According to PBE+D3, Cd4H5F3 [No. 215] has an electron effective mass of 0.32 m_0.